Relaxed structures from a DFT study of In on Hf's site near the interface of amorphous HfO2 on amorphous InGaZn4O7

They can include metastable forms and reference structures, such as a clean host or a free molecule. Learned potentials proposed many of the starting structures, and made any amorphous part.

A periodic cell (Ga11Hf39In12O157Zn44, charge -1), relaxed in r2SCAN:
263
Lattice="11 0 0 0 11 0 0 0 26.5684" pbc="T T T"
O 4.356 8.575 0.121
O 10.906 7.128 0.585
In 1.547 2.491 0.749
O 2.897 6.447 0.654
O 6.729 8.979 0.94
O 9.692 9.517 0.908
Zn 7.302 7.121 1.143
Zn 0.178 10.761 1.105
O 6.157 5.54 1.337
Zn 5.874 1.775 1.379
O 1.278 4.427 1.411
Zn 2.829 8.339 1.447
In 7.954 10.531 1.578
O 5.138 10.962 1.56
O 1.812 9.896 1.696
O 10.879 1.585 2.009
Zn 4.401 6.023 1.951
Zn 3.302 0.032 2.18
Zn 10.148 7.949 2.202
O 7.804 1.447 2.329
O 2.643 1.86 2.432
Zn 5.514 9.151 2.545
O 5.447 3.192 2.611
O 8.913 4.124 2.684
Zn 6.942 4.349 2.693
Ga 9.32 2.356 2.752
O 8.409 7.257 2.801
O 4.229 7.788 2.879
Zn 1.461 5.141 3.152
O 3.441 5.404 3.591
O 7.046 9.96 3.595
Zn 0.997 1.835 3.67
In 3.744 3.204 3.709
O 0.127 6.484 3.654
O 10.258 9.158 3.931
O 4.007 10.573 4.037
In 9.049 5.707 4.122
Zn 5.801 0.264 4.372
O 1.722 3.514 4.414
O 9.967 1.872 4.508
Zn 8.204 8.69 4.461
O 7.097 4.88 4.627
Ga 3.62 7.024 4.601
O 2.2 8.337 4.599
Zn 10.148 10.939 4.712
Ga 0.414 7.937 4.765
O 5.019 2.064 5.043
O 1.282 0.297 5.079
Ga 2.741 10.021 5.171
Zn 6.366 3.359 5.464
O 8.279 7.197 5.68
O 5.053 7.373 5.708
Zn 1.057 4.685 5.884
O 10.055 4.958 5.862
Zn 9.572 3.062 6.086
Zn 6.535 6.141 6.095
O 8.909 10.394 6.11
O 2.394 6.081 6.256
O 6.02 10.844 6.382
Ga 1.193 1.351 6.625
O 0.103 7.928 6.575
O 7.776 2.42 6.729
Zn 5.372 8.983 6.734
Zn 4.681 1.29 6.77
Ga 7.699 0.502 6.937
O 0.477 2.998 6.912
O 5.362 4.505 6.879
O 3.304 9.488 6.891
In 9.477 6.573 7.326
O 2.858 1.13 7.398
Zn 10.215 9.564 7.367
Zn 3.719 5.296 7.475
Zn 2.007 7.668 7.538
O 0.114 0.304 7.701
O 7.642 5.524 7.974
O 6.356 8.345 8.34
In 6.598 3.65 8.411
O 5.243 2.016 8.5
Ga 2.674 10.463 8.468
Zn 0.658 3.886 8.703
O 10.703 5.571 8.723
O 7.712 0.273 8.751
O 3.505 6.904 8.833
O 9.413 8.393 8.75
O 1.464 9.095 8.83
O 2.621 4.149 8.879
Zn 3.332 2.361 9.205
Ga 0.251 0.932 9.438
Zn 4.648 8.363 9.453
Zn 5.757 0.551 9.634
In 6.748 6.463 9.605
O 4.207 10.257 9.593
O 2.055 0.785 9.831
O 10.682 2.604 9.798
In 7.717 9.346 9.8
O 5.36 4.896 10.025
In 10.961 8.951 10.317
Zn 8.285 1.354 10.433
O 7.381 3.12 10.399
In 3.305 5.52 10.442
O 10.115 10.891 10.39
Ga 10.296 5.918 10.456
O 8.447 6.125 10.872
O 6.07 8.002 10.853
O 4.098 2.101 11.035
O 0.553 7.111 11.063
O 6.919 10.989 11.1
Zn 5.591 3.367 11.371
O 8.956 8.868 11.496
In 3.338 10.989 11.535
Zn 8.426 4.271 11.63
O 10.428 4.551 11.707
Zn 10.768 2.626 11.763
O 1.593 9.791 11.906
O 2.301 4.606 12.06
O 3.729 6.908 12.068
Zn 2.079 7.955 12.169
O 9.085 1.601 12.303
Zn 9.418 10.628 12.258
Zn 2.75 2.675 12.368
Zn 8.329 7.386 12.551
Ga 5.182 7.952 12.585
O 4.734 9.744 12.569
O 1.037 1.809 12.923
Zn 6.389 10.79 12.955
Zn 0.561 5.45 13.062
O 5.156 4.027 13.169
O 6.575 7.031 13.409
O 3.731 0.926 13.462
O 8.18 4.102 13.545
Zn 3.479 5.111 13.623
Zn 1.052 10.852 13.68
O 6.54 1.625 13.787
O 1.408 7.105 13.762
Ga 8.274 2.275 13.885
O 9.567 6.644 13.881
O 10.22 9.952 13.874
Zn 6.492 5.095 13.985
O 2.957 3.2 14.346
O 7.203 9.598 14.278
Zn 10.758 8.104 14.35
O 10.924 4.245 14.591
Zn 4.088 10.256 14.599
Hf 4.804 2.244 14.685
O 4.544 8.204 14.695
O 2.195 9.7 14.855
Hf 1.139 2.68 14.957
O 9.321 1.513 15.189
Hf 9.282 5.222 15.338
O 3.123 5.746 15.445
Hf 2.596 7.697 15.414
Hf 8.776 10.328 15.393
O 0.995 0.837 15.549
Hf 6.544 7.859 15.525
O 7.285 5.904 15.605
O 4.767 0.691 16.022
O 5.095 3.757 16.063
O 8.487 8.351 16.133
O 8.143 3.73 16.19
O 0.667 7.884 16.15
O 7.539 0.449 16.557
O 10.298 9.969 16.616
O 1.837 3.323 16.741
Hf 1.351 10.271 16.854
O 5.412 6.59 17.001
O 5.897 9.119 17
O 9.816 6.008 17.102
Hf 3.402 4.628 17.157
O 2.945 8.78 17.155
Hf 8.711 2.076 17.259
Hf 6.623 4.744 17.401
Hf 10.142 8.015 17.492
Hf 5.848 0.097 17.674
O 10.224 3.485 17.931
O 1.962 0.724 18.023
Hf 4.509 7.941 18.17
O 10.157 1.008 18.272
O 2.99 6.258 18.339
O 7.287 2.953 18.397
Hf 0.91 2.322 18.472
O 4.933 4.33 18.52
O 0.456 9.323 18.602
O 7.717 5.881 18.764
O 7.517 0.402 19.029
O 8.792 8.685 18.952
O 4.755 9.884 18.968
O 2.428 3.784 19.071
O 5.063 1.495 19.166
Hf 9.643 5.094 19.157
O 0.221 6.792 19.289
Hf 9.34 10.664 19.602
O 5.612 7.414 19.841
Hf 4.198 3.206 20.072
Hf 1.832 5.613 20.065
Hf 7.67 7.624 20.262
O 0.7 1.846 20.413
Hf 7.278 2.064 20.422
O 8.761 3.659 20.414
O 0.175 4.409 20.366
Hf 1.072 8.765 20.389
O 2.417 10.283 20.591
Hf 4.363 10.988 20.555
O 2.688 7.499 20.753
O 9.059 1.196 20.903
O 9.005 6.364 20.972
O 10.863 10.306 21.006
O 5.895 3.492 21.086
O 3.355 1.673 21.172
O 3.376 4.799 21.289
O 8.328 9.54 21.303
O 6.177 0.519 21.409
Hf 10.249 2.829 21.519
Hf 4.66 7.397 21.695
Hf 1.593 0.703 21.872
O 4.73 9.446 21.874
O 10.945 7.974 22.059
O 6.724 7.944 22.153
O 1.233 5.827 22.344
Hf 6.629 9.999 22.644
O 7.61 2.475 22.701
O 1.373 2.956 22.706
O 5.64 5.901 22.656
Hf 9.936 6.143 22.754
Hf 9.937 9.885 22.84
O 10.792 0.961 22.952
Hf 6.362 4.063 23.031
O 1.499 9.672 22.995
O 10.102 4.132 23.058
Hf 2.591 4.397 23.153
O 3.584 7.434 23.412
Hf 1.554 7.631 23.422
O 4.439 3.446 23.585
O 8.073 5.453 23.572
O 8.255 10.782 23.631
O 2.577 0.819 23.696
O 8.924 8.025 23.693
Hf 7.003 7.099 24.146
O 5.647 0.603 24.261
O 6.087 8.94 24.496
Hf 7.636 1.469 24.6
In 0.311 2.374 24.553
O 10.975 6.772 24.572
Hf 4.027 1.83 24.842
O 2.366 5.686 24.776
O 10.692 9.712 24.786
Zn 9.004 4.09 24.887
O 6.997 3.508 25.002
Hf 1.814 10.404 24.956
O 9.362 2.101 25.197
O 5.54 6.1 25.288
O 2.081 8.41 25.286
O 2.287 2.973 25.358
Hf 3.832 7.119 25.475
O 10.788 4.223 25.724
Hf 9.828 8.129 25.691
O 3.598 0.01 25.861
O 8.117 7.111 25.937
O 0.87 0.813 26.123
Hf 5.496 10.169 26.084
Zn 5.805 4.375 26.317
O 7.159 0.437 26.36
Hf 0.993 5.637 26.358
O 4.888 2.642 26.462

A periodic cell (Ga11Hf39In12O157Zn44, charge +1), relaxed in r2SCAN:
263
Lattice="11 0 0 0 11 0 0 0 26.5684" pbc="T T T"
O 4.395 8.656 0.187
O 10.974 7.047 0.52
O 2.973 6.463 0.706
In 1.408 2.383 0.904
O 6.822 8.954 0.878
O 9.758 9.404 0.874
Zn 7.383 7.08 1.11
O 6.233 5.514 1.3
Zn 0.28 10.567 1.279
Zn 5.927 1.797 1.48
O 1.299 4.383 1.515
O 5.194 10.983 1.484
Zn 2.934 8.288 1.613
In 8.064 10.479 1.583
O 1.914 9.812 1.917
Zn 4.484 5.928 1.998
O 10.832 1.475 2.13
Zn 3.385 0.024 2.248
Zn 10.203 7.831 2.181
O 7.805 1.409 2.314
O 2.645 1.807 2.525
Zn 5.606 9.101 2.514
O 5.387 3.271 2.564
O 8.923 4.079 2.723
Zn 6.954 4.347 2.714
O 8.449 7.214 2.778
Ga 9.297 2.312 2.861
O 4.369 7.715 2.924
Zn 1.484 5.126 3.251
O 3.464 5.379 3.623
O 0.143 6.493 3.636
O 7.109 9.932 3.558
Zn 1.003 1.806 3.762
In 3.75 3.178 3.763
O 10.293 9.157 3.907
In 9.065 5.688 4.145
O 4.1 10.51 4.051
Zn 5.877 0.214 4.403
O 1.736 3.491 4.477
Zn 8.268 8.689 4.479
O 9.959 1.847 4.595
O 7.105 4.872 4.635
Ga 3.667 6.986 4.647
O 2.253 8.305 4.592
Ga 0.453 7.944 4.754
Zn 10.189 10.909 4.753
O 5.081 2.034 5.023
O 1.318 0.264 5.112
Ga 2.788 9.995 5.163
Zn 6.397 3.35 5.492
O 8.311 7.184 5.673
O 5.078 7.346 5.769
Zn 1.083 4.675 5.949
O 10.084 4.954 5.88
Zn 6.566 6.127 6.124
O 8.917 10.351 6.113
Zn 9.594 3.066 6.156
O 2.422 6.074 6.266
O 6.058 10.833 6.395
Ga 1.216 1.348 6.648
O 0.133 7.925 6.563
Zn 5.396 8.977 6.749
Zn 4.715 1.288 6.768
O 7.796 2.415 6.756
Ga 7.738 0.493 6.947
O 5.369 4.474 6.883
O 3.332 9.482 6.893
O 0.497 2.993 6.954
In 9.498 6.577 7.333
O 2.888 1.131 7.397
Zn 10.257 9.554 7.376
Zn 3.746 5.297 7.492
Zn 2.028 7.671 7.538
O 0.099 0.32 7.7
O 7.642 5.533 7.966
In 6.608 3.649 8.421
O 6.378 8.349 8.36
O 5.257 2.011 8.506
Ga 2.689 10.465 8.46
Zn 0.664 3.892 8.741
O 10.698 5.568 8.744
O 7.737 0.276 8.759
O 3.51 6.912 8.844
O 9.436 8.387 8.753
O 1.465 9.107 8.816
O 2.625 4.157 8.886
Zn 3.34 2.366 9.194
Ga 0.245 0.94 9.438
Zn 4.653 8.371 9.449
Zn 5.771 0.541 9.624
In 6.742 6.468 9.601
O 4.213 10.261 9.595
O 2.051 0.788 9.819
O 10.681 2.61 9.825
In 7.74 9.35 9.793
O 5.35 4.906 10.022
In 10.973 8.956 10.313
Zn 8.286 1.374 10.42
O 7.38 3.136 10.412
In 3.292 5.523 10.441
O 10.119 10.887 10.386
Ga 10.286 5.934 10.472
O 8.432 6.138 10.878
O 6.057 8.004 10.864
O 4.071 2.118 11.034
O 0.562 7.118 11.066
O 6.927 10.991 11.097
Zn 5.576 3.365 11.347
In 3.324 0.01 11.511
O 8.95 8.872 11.502
Zn 8.415 4.291 11.644
O 10.414 4.574 11.738
Zn 10.777 2.651 11.779
O 1.583 9.817 11.918
O 2.282 4.604 12.073
O 3.706 6.898 12.102
Zn 2.069 7.978 12.167
Zn 9.403 10.644 12.232
O 9.089 1.623 12.288
Zn 2.746 2.687 12.409
Zn 8.271 7.402 12.539
Ga 5.161 7.969 12.563
O 4.695 9.76 12.58
Zn 6.371 10.79 12.931
O 1.014 1.866 13.001
O 5.135 4.019 13.149
Zn 0.575 5.468 13.066
O 3.7 0.979 13.441
O 6.521 7.036 13.425
O 8.17 4.131 13.574
Zn 3.502 5.169 13.562
Zn 1.03 10.908 13.682
O 6.54 1.624 13.768
Ga 8.266 2.294 13.845
O 1.361 7.157 13.766
O 9.517 6.698 13.881
O 10.192 10.013 13.875
Zn 6.46 5.096 13.988
Zn 10.718 8.159 14.299
O 7.132 9.596 14.282
O 2.954 3.243 14.445
Zn 4.056 10.289 14.581
Hf 4.806 2.251 14.656
O 10.932 4.316 14.653
O 4.492 8.247 14.727
O 2.159 9.77 14.877
Hf 1.135 2.739 15.014
O 9.297 1.56 15.18
Hf 9.265 5.295 15.332
O 3.106 5.804 15.368
Hf 2.545 7.759 15.401
Hf 8.714 10.347 15.356
Hf 6.472 7.863 15.525
O 0.966 0.902 15.615
O 7.238 5.922 15.624
O 4.739 0.707 16.002
O 5.138 3.799 15.998
O 0.61 7.98 16.139
O 8.444 8.375 16.108
O 8.195 3.802 16.248
O 7.507 0.486 16.526
O 10.217 10.045 16.62
O 1.817 3.358 16.868
Hf 1.277 10.326 16.867
Hf 3.397 4.664 17.018
O 5.305 6.557 17.015
O 5.838 9.096 17.02
O 9.796 6.056 17.133
Hf 8.716 2.087 17.193
O 2.845 8.8 17.186
Hf 6.569 4.73 17.363
Hf 10.068 8.073 17.441
Hf 5.809 0.056 17.637
O 1.894 0.74 18.114
O 10.226 3.535 18.088
O 2.904 6.191 18.248
Hf 4.378 7.918 18.196
O 10.121 1.061 18.303
O 7.206 2.856 18.302
O 4.831 4.243 18.474
Hf 0.874 2.342 18.58
O 7.644 5.852 18.735
O 0.277 9.44 18.655
O 8.718 8.68 18.898
O 4.659 9.895 18.942
O 7.433 0.251 18.984
Hf 9.54 5.152 19.15
O 5.059 1.515 19.221
O 0.272 6.891 19.334
O 2.246 3.771 19.364
Hf 9.324 10.621 19.536
O 5.605 7.424 19.791
Hf 4.138 3.254 20.09
Hf 1.838 5.696 20.064
Hf 7.122 1.972 20.244
Hf 7.617 7.665 20.229
O 8.55 3.695 20.367
O 2.792 7.656 20.433
Hf 1.037 8.777 20.352
O 2.344 10.342 20.536
Hf 4.314 10.973 20.536
O 0.526 2.001 20.626
O 10.905 4.698 20.706
O 8.902 1.153 20.774
O 8.97 6.43 20.896
O 5.858 3.408 21.135
O 3.652 5.192 21.09
O 10.827 10.383 21.069
O 3.28 1.645 21.186
O 8.275 9.497 21.268
O 6.126 0.504 21.415
Hf 9.851 2.795 21.552
Hf 4.636 7.371 21.595
Hf 1.55 0.69 21.824
O 4.666 9.431 21.862
O 6.657 7.903 22.127
O 10.9 8.037 22.054
O 1.427 6.083 22.223
Hf 10.274 5.939 22.366
Hf 6.566 9.974 22.635
O 7.889 2.525 22.668
O 5.581 5.828 22.685
Hf 9.805 9.798 22.819
O 2.068 3.521 22.88
Hf 6.592 4.069 22.941
O 10.453 1.02 22.969
O 1.674 9.76 22.961
Hf 3.275 4.946 23.135
O 10.297 4.021 23.16
O 3.518 7.268 23.342
O 8.181 5.503 23.359
Hf 1.481 7.772 23.493
O 8.202 10.813 23.535
O 4.752 3.532 23.737
O 2.155 1.127 23.786
O 8.748 8.253 23.816
Hf 7.034 7.074 24.104
O 5.825 0.719 24.227
O 10.098 1.531 24.327
In 0.808 2.892 24.378
O 10.913 6.703 24.42
O 6.008 8.906 24.481
Hf 7.7 1.428 24.588
O 10.804 9.566 24.655
Hf 4.056 1.973 24.909
Zn 9.151 4.45 24.865
O 2.432 5.69 24.889
O 7.416 3.511 25.03
Hf 1.811 10.495 24.988
O 5.545 6.116 25.277
O 2.174 8.475 25.287
Hf 3.862 7.21 25.535
O 3.717 0.029 25.605
Hf 9.835 8.044 25.634
O 2.473 2.96 25.763
O 10.808 4.114 25.828
O 8.201 6.862 25.881
Hf 5.589 10.185 26.085
Zn 6.022 4.39 26.249
O 7.422 0.357 26.279
O 0.945 0.639 26.358
O 5.225 2.582 26.362
Hf 1.113 5.551 26.476

A periodic cell (Ga11Hf39In12O157Zn44, charge +1), relaxed in r2SCAN:
263
Lattice="11 0 0 0 11 0 0 0 26.5684" pbc="T T T"
O 4.371 8.607 0.132
O 10.952 7.146 0.558
O 2.947 6.471 0.656
In 1.516 2.489 0.804
O 9.709 9.502 0.907
O 6.73 8.951 0.97
Zn 7.342 7.114 1.148
Zn 0.191 10.753 1.084
O 6.188 5.546 1.333
Zn 5.943 1.786 1.436
O 1.324 4.447 1.443
Zn 2.861 8.343 1.478
O 1.852 9.918 1.65
In 7.985 10.499 1.61
O 5.196 10.977 1.552
O 10.88 1.574 2.02
Zn 4.423 6.015 1.97
Zn 3.34 0.044 2.16
Zn 10.171 7.934 2.194
O 7.808 1.445 2.31
O 2.662 1.852 2.454
O 5.415 3.239 2.568
Zn 5.527 9.143 2.588
O 8.909 4.123 2.686
Zn 6.944 4.358 2.713
Ga 9.322 2.357 2.763
O 8.428 7.256 2.792
O 4.248 7.779 2.894
Zn 1.471 5.152 3.192
O 3.46 5.398 3.602
O 0.13 6.499 3.642
O 7.069 9.96 3.601
Zn 1.004 1.829 3.689
In 3.743 3.21 3.734
O 10.268 9.165 3.926
O 4.039 10.547 4.007
In 9.059 5.714 4.126
Zn 5.818 0.259 4.389
O 1.723 3.514 4.425
O 9.969 1.869 4.511
Zn 8.239 8.726 4.519
O 7.098 4.877 4.625
Ga 3.621 7.011 4.632
O 2.21 8.34 4.583
Zn 10.171 10.939 4.724
Ga 0.425 7.945 4.763
O 5.044 2.066 5.023
O 1.302 0.298 5.077
Ga 2.763 10.021 5.156
Zn 6.392 3.354 5.492
O 8.282 7.19 5.677
O 5.068 7.374 5.716
Zn 1.065 4.689 5.901
O 10.065 4.961 5.859
Zn 9.585 3.065 6.096
Zn 6.54 6.138 6.106
O 8.908 10.37 6.097
O 2.413 6.089 6.243
O 6.029 10.851 6.383
Ga 1.203 1.358 6.625
O 0.11 7.923 6.571
O 7.79 2.416 6.728
Zn 5.379 8.986 6.738
Zn 4.694 1.304 6.767
Ga 7.715 0.498 6.934
O 0.486 3.005 6.917
O 5.367 4.502 6.876
O 3.32 9.497 6.878
In 9.482 6.573 7.329
O 2.87 1.138 7.388
Zn 10.236 9.563 7.37
Zn 3.726 5.298 7.482
Zn 2.01 7.67 7.54
O 0.099 0.321 7.685
O 7.638 5.53 7.966
O 6.366 8.35 8.344
In 6.601 3.656 8.422
O 5.245 2.023 8.503
Ga 2.684 10.47 8.453
O 7.722 0.275 8.747
Zn 0.661 3.889 8.712
O 10.707 5.572 8.724
O 9.421 8.396 8.749
O 3.504 6.911 8.834
O 1.461 9.111 8.81
O 2.625 4.158 8.877
Zn 3.331 2.367 9.2
Ga 0.247 0.937 9.427
Zn 4.649 8.369 9.442
Zn 5.769 0.547 9.617
In 6.745 6.474 9.599
O 4.211 10.262 9.587
O 2.054 0.789 9.816
O 10.686 2.608 9.806
In 7.731 9.353 9.798
O 5.361 4.904 10.025
In 10.968 8.957 10.307
Zn 8.293 1.355 10.428
O 7.379 3.118 10.402
In 3.305 5.524 10.442
O 10.121 10.895 10.388
Ga 10.3 5.926 10.455
O 8.445 6.133 10.862
O 6.062 8.014 10.854
O 4.079 2.11 11.04
O 0.564 7.117 11.052
O 6.921 10.992 11.093
Zn 5.586 3.364 11.361
O 8.964 8.883 11.502
In 3.332 10.997 11.511
Zn 8.428 4.276 11.615
O 10.427 4.558 11.709
Zn 10.773 2.631 11.767
O 1.593 9.801 11.908
O 2.298 4.602 12.064
O 3.724 6.906 12.087
Zn 2.072 7.96 12.158
O 9.091 1.6 12.299
Zn 9.44 10.633 12.264
Zn 2.745 2.676 12.388
Zn 8.311 7.395 12.524
Ga 5.176 7.968 12.573
O 4.731 9.77 12.582
Zn 6.414 10.793 12.947
O 1.023 1.82 12.962
Zn 0.573 5.447 13.055
O 5.142 4.025 13.161
O 6.566 7.052 13.407
O 3.693 0.947 13.456
O 8.173 4.107 13.534
Zn 3.48 5.128 13.611
Zn 1.056 10.874 13.683
O 6.534 1.63 13.78
O 9.559 6.661 13.844
O 1.397 7.116 13.758
Ga 8.27 2.276 13.863
Zn 6.481 5.112 13.943
O 10.223 9.975 13.909
Zn 10.744 8.112 14.319
O 7.185 9.611 14.303
O 2.948 3.211 14.37
O 10.933 4.255 14.607
Zn 4.091 10.274 14.575
Hf 4.806 2.263 14.681
O 4.538 8.228 14.694
O 2.197 9.737 14.855
Hf 1.133 2.686 14.981
O 9.32 1.529 15.181
Hf 9.267 5.244 15.284
O 3.104 5.765 15.438
Hf 2.597 7.725 15.383
Hf 8.771 10.311 15.415
Hf 6.54 7.863 15.524
O 0.971 0.853 15.614
O 7.253 5.901 15.586
O 4.762 0.689 15.996
O 5.08 3.774 16.045
O 0.654 7.96 16.128
O 8.496 8.337 16.12
O 8.169 3.753 16.188
O 7.545 0.46 16.563
O 10.256 9.992 16.726
O 1.843 3.312 16.796
Hf 1.33 10.251 16.864
O 5.376 6.582 17.001
O 5.892 9.11 17.021
Hf 3.368 4.668 17.143
O 9.792 5.989 17.054
O 2.94 8.775 17.135
Hf 8.731 2.087 17.198
Hf 6.595 4.737 17.348
Hf 10.165 7.956 17.508
Hf 5.827 0.078 17.657
O 10.234 3.491 18.042
O 1.935 0.677 18.095
Hf 4.479 7.94 18.176
O 10.13 1.02 18.313
O 7.244 2.877 18.309
O 2.964 6.266 18.36
Hf 0.905 2.293 18.503
O 4.888 4.312 18.494
O 0.511 9.234 18.636
O 7.686 5.839 18.718
O 8.805 8.642 18.943
O 7.441 0.273 19.029
O 4.691 9.907 18.97
O 5.098 1.52 19.201
O 2.294 3.831 19.191
Hf 9.565 5.103 19.159
O 0.151 6.655 19.18
Hf 9.288 10.604 19.58
O 5.603 7.42 19.842
Hf 4.169 3.278 20.078
Hf 1.773 5.671 20.095
Hf 7.178 2.015 20.279
Hf 7.641 7.67 20.281
O 8.63 3.628 20.385
O 0.591 2.015 20.491
Hf 1.119 8.899 20.462
Hf 4.365 0.023 20.567
O 2.404 10.406 20.649
O 2.674 7.55 20.72
O 10.912 4.663 20.754
O 8.933 1.147 20.856
O 8.904 6.362 20.971
O 10.814 10.374 21.011
O 3.337 1.741 21.135
O 5.892 3.444 21.099
O 3.488 4.93 21.259
O 8.297 9.533 21.284
O 6.153 0.562 21.463
Hf 9.997 2.759 21.578
Hf 4.667 7.388 21.691
Hf 1.584 0.85 21.893
O 4.731 9.448 21.863
O 10.945 7.939 22.01
O 6.707 7.964 22.166
O 1.353 5.859 22.356
Hf 10.158 5.918 22.494
O 7.836 2.549 22.735
O 5.737 5.895 22.65
Hf 6.622 10.019 22.674
O 1.633 3.01 22.849
Hf 9.945 9.894 22.87
O 10.796 1.063 22.976
Hf 6.466 4.069 22.964
O 1.434 9.698 22.97
O 10.207 3.982 23.195
Hf 2.784 4.506 23.16
O 3.574 7.356 23.389
Hf 1.532 7.665 23.434
O 8.224 5.472 23.529
O 4.568 3.469 23.616
O 8.285 10.88 23.573
O 2.654 0.792 23.675
O 8.848 8.256 23.776
Hf 7.092 7.113 24.129
O 5.707 0.608 24.272
O 10.948 6.768 24.478
O 6.065 8.923 24.501
In 0.376 2.469 24.569
Hf 7.688 1.457 24.662
Hf 4.057 1.847 24.845
O 2.411 5.674 24.826
O 10.738 9.738 24.804
Zn 9.053 4.132 24.91
O 7.099 3.562 24.986
Hf 1.838 10.436 24.955
O 9.393 2.166 25.287
O 5.587 6.127 25.28
O 2.133 8.442 25.257
O 2.408 2.928 25.504
Hf 3.874 7.145 25.471
Hf 9.848 8.132 25.656
O 10.838 4.231 25.782
O 3.639 0.055 25.873
O 8.153 7.072 25.944
O 0.875 0.831 26.106
Hf 5.526 10.174 26.082
O 7.264 0.342 26.338
Zn 5.893 4.434 26.29
O 5.159 2.627 26.402
Hf 1.05 5.649 26.402
